r²SCAN predicts that Cr3N2 in #167 (remark: the magnetic order is undecided) has a largest atomic moment of 2.08 μB, a magnetisation of 0.50 T, a size of the spin polarisation at Fermi level of 66 % and a lead of parallel spins over the best other order of -182 meV per magnetic atom.

HSE predicts that cubic K2SiH6 in Fm-3m has a calculated band gap of 3.13 eV.

r2SCAN+rVV10, harmonic gives ordered Cd0.75Zn0.25Te in #215 a lowest phonon among the waves that double the cell (negative if imaginary) by r2SCAN of 28 cm⁻¹, a highest phonon at Γ without the LO shift by r2SCAN of 166 cm⁻¹, a lowest optical phonon at Γ (negative if imaginary) by r2SCAN of 34 cm⁻¹, a mean phonon frequency by r2SCAN of 107 cm⁻¹, a zero-point energy by r2SCAN of 20.0 meV per atom and a ratio of the lowest phonon gap's upper edge to its lower (1 if there is no gap) by r2SCAN of 1.

r²SCAN predicts that the (210) surface of Cd4BeS5 in #82 has an ionization potential of 6.33 eV.